Computed values

LDA run on 3R-stacked bilayer MoSe2 (AbA BcB), out-of-plane pressure of 4 GPa, stacking labeled bottom to top, anions in uppercase (remark: not checked against measurements) finished: interlayer spacing d (between the facing atomic planes) = 2.732 Å, ΔV (top vacuum − bottom vacuum) = -114.6 mV, rigid-layer shear mode frequency = 30.3 cm-1, layer-breathing mode (LBM) frequency for rigid layers = 49.6 cm-1, K-point splitting of the top two valence bands = 135 meV, interlayer electrostatic potential difference (top minus bottom, averaged over each layer's atoms) = -107.8 mV